Within harmonic transition-state theory on optB88-vdW//rev-vdW-DF2, the surface reaction CHC(C)O_ads → CCO_ads + CH_ads over Rh(211) (remark: the same calculation in rev-vdW-DF2 missed its lab check on barriers) is found to have a log10 of the rate constant of the forward reaction in s⁻¹ at 200 °C of 3.0, a log10 of the rate constant of the forward reaction in s⁻¹ at 300 °C of 4.9, a log10 of the rate constant of the forward reaction in s⁻¹ at 400 °C of 6.2 and a 300 °C reverse rate constant per site at unit coverages, log10(k/s⁻¹) of 0.8. Within harmonic transition-state theory on optB88-vdW//rev-vdW-DF2, the formation of Ti* and Br* from TiBr* on the Si-terminated (021) plane of C49-type TiSi2 (axis convention a < c < b) (remark: the same calculation in rev-vdW-DF2 missed its lab check on barriers; the surface itself rearranges) is found to have a log10 of the rate constant of the forward reaction in s⁻¹ at 200 °C of 1.1, a log10 of the rate constant of the forward reaction in s⁻¹ at 300 °C of 3.1, a log10 of the rate constant of the forward reaction in s⁻¹ at 400 °C of 4.4 and a 300 °C reverse rate constant per site at unit coverages, log10(k/s⁻¹) of 9.6. the reaction Ru(PF3)* → Ru* + PF3* on Al-terminated RuAl(100) was studied in harmonic transition-state theory on RPBE//rev-vdW-DF2, where its log10 of the rate constant of the forward reaction in s⁻¹ at 200 °C equals -2.8, its log10 of the rate constant of the forward reaction in s⁻¹ at 300 °C equals 0.1 and its log10 of the rate constant of the forward reaction in s⁻¹ at 400 °C equals 2.1. Within harmonic transition-state theory on optB88-vdW//rev-vdW-DF2, the dissociation of adsorbed CH3C(C)C(C)CH3 into adsorbed CH3C(C)C(C)CH2 and H on Ru(0001) (remark: the same calculation in rev-vdW-DF2 missed its lab check on barriers) is found to have a log10 of the rate constant of the forward reaction in s⁻¹ at 200 °C of 5.0, a log10 of the rate constant of the forward reaction in s⁻¹ at 300 °C of 6.4, a log10 of the rate constant of the forward reaction in s⁻¹ at 400 °C of 7.4 and a 300 °C reverse rate constant per site at unit coverages, log10(k/s⁻¹) of 6.0. Within harmonic transition-state theory on optB88-vdW//rev-vdW-DF2, the elementary step IrCl(CO)3* + Si* → Ir(CO)3* + SiCl* on Ir(111) (remark: the same calculation in rev-vdW-DF2 missed its lab check on barriers) is found to have a base-10 logarithm of the per-site forward rate constant in s⁻¹ at 200 °C and unit coverages of 9.3, a base-10 logarithm of the per-site forward rate constant in s⁻¹ at 300 °C and unit coverages of 9.9, a base-10 logarithm of the per-site forward rate constant in s⁻¹ at 400 °C and unit coverages of 10.4 and a 300 °C reverse rate constant per site at unit coverages, log10(k/s⁻¹) of 2.9. Within harmonic transition-state theory on RPBE//rev-vdW-DF2, the reaction cyclo[C(CCH)CCHCHCH]* → cyclo[C(C)CCHCHCH]* + CH* on Ni/Si-terminated NiSi(111) (remark: a much lower path may exist) is found to have a log10 of the rate constant of the forward reaction in s⁻¹ at 200 °C of -9.8, a log10 of the rate constant of the forward reaction in s⁻¹ at 300 °C of -5.8 and a log10 of the rate constant of the forward reaction in s⁻¹ at 400 °C of -3.0. Within harmonic transition-state theory on r²SCAN+rVV10//rev-vdW-DF2, the reaction NiCl* → Ni* + Cl* on Ni(111) (remark: the same calculation in rev-vdW-DF2 missed its lab check on barriers) is found to have a log10 of the rate constant of the forward reaction in s⁻¹ at 200 °C of 10.9, a log10 of the rate constant of the forward reaction in s⁻¹ at 300 °C of 11.2, a log10 of the rate constant of the forward reaction in s⁻¹ at 400 °C of 11.4 and a 300 °C reverse rate constant per site at unit coverages, log10(k/s⁻¹) of 11.4. loss of one H atom from adsorbed SiHCl2 to the surface, forming SiCl2* and H*, on Si-terminated CoSi2(111) was studied in harmonic transition-state theory on rev-vdW-DF2 (remark: this method missed its lab check on barriers), where its log10 of the rate constant of the forward reaction in s⁻¹ at 200 °C equals 9.0, its log10 of the rate constant of the forward reaction in s⁻¹ at 300 °C equals 9.6, its log10 of the rate constant of the forward reaction in s⁻¹ at 400 °C equals 10.1 and its 300 °C reverse rate constant per site at unit coverages, log10(k/s⁻¹) equals 7.9. Within harmonic transition-state theory on RPBE//rev-vdW-DF2, the dissociation of adsorbed CH3CHO into adsorbed CH3CO and H on Cu(111) (remark: the reactant is unbound in this method, so this means little) is found to have a log10 of the rate constant of the forward reaction in s⁻¹ at 200 °C of 1.8, a log10 of the rate constant of the forward reaction in s⁻¹ at 300 °C of 3.6 and a log10 of the rate constant of the forward reaction in s⁻¹ at 400 °C of 4.9. the reaction H2* → 2 H* on Mo/Si-terminated tetragonal MoSi2(110) was studied in harmonic transition-state theory on rev-vdW-DF2 (remark: this method missed its lab check on barriers), where its log10 of the rate constant of the forward reaction in s⁻¹ at 200 °C equals 10.7, its log10 of the rate constant of the forward reaction in s⁻¹ at 300 °C equals 11.1, its log10 of the rate constant of the forward reaction in s⁻¹ at 400 °C equals 11.4, its 300 °C reverse rate constant per site at unit coverages, log10(k/s⁻¹) equals 11.3 and its log₁₀ of the surface reaction probability per collision from the gas phase at 300 °C equals 0.0. the reaction Ti(N(CH3)2)2N* → Ti(N(CH3)2)2* + N* on N/Ti-terminated TiN(100) was studied in harmonic transition-state theory on optB88-vdW//rev-vdW-DF2 (remark: the same calculation in rev-vdW-DF2 missed its lab check on barriers; the program warned about an electronic state), where its log10 of the rate constant of the forward reaction in s⁻¹ at 200 °C equals -20.6, its log10 of the rate constant of the forward reaction in s⁻¹ at 300 °C equals -14.7, its log10 of the rate constant of the forward reaction in s⁻¹ at 400 °C equals -10.5 and its 300 °C reverse rate constant per site at unit coverages, log10(k/s⁻¹) equals 10.7. Within harmonic transition-state theory on optB88-vdW//rev-vdW-DF2, the reaction CCCHCHCC* → CCCHCCC* + H* on Mo(321) (remark: the same calculation in rev-vdW-DF2 missed its lab check on barriers) is found to have a log10 of the rate constant of the forward reaction in s⁻¹ at 200 °C of 2.7, a log10 of the rate constant of the forward reaction in s⁻¹ at 300 °C of 4.5, a log10 of the rate constant of the forward reaction in s⁻¹ at 400 °C of 5.7 and a 300 °C reverse rate constant per site at unit coverages, log10(k/s⁻¹) of 4.2. the dissociation of adsorbed Nb(CH3)2Cl into adsorbed Nb(CH3)Cl and CH3 on the Si-terminated NbSi2(10-12) surface was studied in harmonic transition-state theory on rev-vdW-DF2 (remark: this method missed its lab check on barriers; the surface itself rearranges), where its log10 of the rate constant of the forward reaction in s⁻¹ at 200 °C equals 8.5, its log10 of the rate constant of the forward reaction in s⁻¹ at 300 °C equals 9.2 and its log10 of the rate constant of the forward reaction in s⁻¹ at 400 °C equals 9.8. the reaction SiBr3Cl* → SiBr3* + Cl* on Si-terminated tetragonal WSi2(112) was studied in harmonic transition-state theory on optB88-vdW//rev-vdW-DF2 (remark: the same calculation in rev-vdW-DF2 missed its lab check on barriers), where its log10 of the rate constant of the forward reaction in s⁻¹ at 200 °C equals 7.2, its log10 of the rate constant of the forward reaction in s⁻¹ at 300 °C equals 8.3, its log10 of the rate constant of the forward reaction in s⁻¹ at 400 °C equals 9.1, its 300 °C reverse rate constant per site at unit coverages, log10(k/s⁻¹) equals -6.1 and its log₁₀ of the surface reaction probability per collision from the gas phase at 300 °C equals -3.5. the reaction Al(C2H5)2Cl* → Al(C2H5)2* + Cl* on Al/Co-terminated CoAl(110) was studied in harmonic transition-state theory on RPBE//rev-vdW-DF2, where its log10 of the rate constant of the forward reaction in s⁻¹ at 200 °C equals 13.0, its log10 of the rate constant of the forward reaction in s⁻¹ at 300 °C equals 13.1, its log10 of the rate constant of the forward reaction in s⁻¹ at 400 °C equals 13.1, its 300 °C reverse rate constant per site at unit coverages, log10(k/s⁻¹) equals 11.4 and its log₁₀ of the surface reaction probability per collision from the gas phase at 300 °C equals -1.7. Within harmonic transition-state theory on optB88-vdW//rev-vdW-DF2, the reaction SiCl3CH3* → CH3* + SiCl3* on Ru/Si-terminated CsCl-type RuSi(110) (remark: the same calculation in rev-vdW-DF2 missed its lab check on barriers; DFT didn't follow the whole path; an earlier saddle may be higher; further bonds break past the saddle) is found to have a log10 of the rate constant of the forward reaction in s⁻¹ at 200 °C of 2.2, a log10 of the rate constant of the forward reaction in s⁻¹ at 300 °C of 3.8, a log10 of the rate constant of the forward reaction in s⁻¹ at 400 °C of 4.9, a 300 °C reverse rate constant per site at unit coverages, log10(k/s⁻¹) of 0.5 and a log₁₀ of the surface reaction probability per collision from the gas phase at 300 °C of -8.1. Within harmonic transition-state theory on r²SCAN+rVV10//rev-vdW-DF2, the reaction AlBr* + H* → Al* + HBr* on Al-terminated Al3Ta(110) (remark: the same calculation in rev-vdW-DF2 missed its lab check on barriers; the surface itself rearranges; only an estimate, as no saddle converged) is found to have a base-10 logarithm of the per-site forward rate constant in s⁻¹ at 200 °C and unit coverages of 2.2, a base-10 logarithm of the per-site forward rate constant in s⁻¹ at 300 °C and unit coverages of 4.4 and a base-10 logarithm of the per-site forward rate constant in s⁻¹ at 400 °C and unit coverages of 6.0. the reaction W(CH3C(CH2)(CH3)N)((CH3)3CN)* → W((CH3)3CN)* + CH3C(CH2)(CH3)N* on W(110) was studied in harmonic transition-state theory on RPBE//rev-vdW-DF2 (remark: a ligand is bound by another atom than usual), where its log10 of the rate constant of the forward reaction in s⁻¹ at 200 °C equals 10.2, its log10 of the rate constant of the forward reaction in s⁻¹ at 300 °C equals 10.9 and its log10 of the rate constant of the forward reaction in s⁻¹ at 400 °C equals 11.5. Within harmonic transition-state theory on rev-vdW-DF2, the reaction CCCCC* → CCC* + C2* on Al/Ir-terminated IrAl(110) (remark: this method missed its lab check on barriers) is found to have a log10 of the rate constant of the forward reaction in s⁻¹ at 200 °C of -0.5, a log10 of the rate constant of the forward reaction in s⁻¹ at 300 °C of 1.7, a log10 of the rate constant of the forward reaction in s⁻¹ at 400 °C of 3.2 and a 300 °C reverse rate constant per site at unit coverages, log10(k/s⁻¹) of 1.6. the surface reaction Ta(HBr)(NH2)Br* → Ta(NH2)Br* + HBr* on the N termination of ε-phase TaN(10-11) was studied in harmonic transition-state theory on r²SCAN+rVV10//rev-vdW-DF2 (remark: the same calculation in rev-vdW-DF2 missed its lab check on barriers), where its log10 of the rate constant of the forward reaction in s⁻¹ at 200 °C equals 11.6, its log10 of the rate constant of the forward reaction in s⁻¹ at 300 °C equals 11.7, its log10 of the rate constant of the forward reaction in s⁻¹ at 400 °C equals 11.9 and its 300 °C reverse rate constant per site at unit coverages, log10(k/s⁻¹) equals 7.6. the reaction CCHCHCHC* → CHCHC* + CHC* on Si-terminated TaSi2(10-12) was studied in harmonic transition-state theory on r²SCAN+rVV10//rev-vdW-DF2 (remark: the same calculation in rev-vdW-DF2 missed its lab check on barriers; the surface itself rearranges), where its log10 of the rate constant of the forward reaction in s⁻¹ at 200 °C equals 4.5, its log10 of the rate constant of the forward reaction in s⁻¹ at 300 °C equals 6.0, its log10 of the rate constant of the forward reaction in s⁻¹ at 400 °C equals 7.0 and its 300 °C reverse rate constant per site at unit coverages, log10(k/s⁻¹) equals -0.7. Within harmonic transition-state theory on r²SCAN+rVV10//rev-vdW-DF2, the reaction AlCpI2* → AlI2* + (Cp)* on Al-terminated θ-CuAl2(001) (remark: the same calculation in rev-vdW-DF2 missed its lab check on barriers; an adsorbate has partly split) is found to have a log10 of the rate constant of the forward reaction in s⁻¹ at 200 °C of 5.9, a log10 of the rate constant of the forward reaction in s⁻¹ at 300 °C of 6.7 and a log10 of the rate constant of the forward reaction in s⁻¹ at 400 °C of 7.3. the reaction Pt(CH3)2(cod)* → Pt(cyclo[CH2CH2CHCHCH2CHCHCH])(CH3)2* + H* on Si-terminated PtSi(011) (axes b < a < c) (cod: 1,5-cyclooctadiene) was studied in harmonic transition-state theory on r²SCAN+rVV10//rev-vdW-DF2 (remark: the same calculation in rev-vdW-DF2 missed its lab check on barriers; it probably has a faster way to split), where its log10 of the rate constant of the forward reaction in s⁻¹ at 200 °C equals -0.9, its log10 of the rate constant of the forward reaction in s⁻¹ at 300 °C equals 1.5, its log10 of the rate constant of the forward reaction in s⁻¹ at 400 °C equals 3.3, its 300 °C reverse rate constant per site at unit coverages, log10(k/s⁻¹) equals -3.6 and its log₁₀ of the surface reaction probability per collision from the gas phase at 300 °C equals 0.0. Within harmonic transition-state theory on optB88-vdW//rev-vdW-DF2, the elementary step Al(CH3)2Cl* → Al(CH3)2* + Cl* on the Al-terminated (110) surface of γ-TiAl (remark: the same calculation in rev-vdW-DF2 missed its lab check on barriers) is found to have a log10 of the rate constant of the forward reaction in s⁻¹ at 200 °C of 10.3, a log10 of the rate constant of the forward reaction in s⁻¹ at 300 °C of 10.8, a log10 of the rate constant of the forward reaction in s⁻¹ at 400 °C of 11.1 and a log₁₀ of the surface reaction probability per collision from the gas phase at 300 °C of 0.0.